Computed values

Q: What does r2SCAN give for the (311) twin boundary in rutile TiO2 (remark: may depend on the cell's size)?
A: The minimum O-O separation is 2.47 Å, the smallest O-Ti interatomic separation is 1.79 Å and the minimum Ti-Ti separation is 2.84 Å.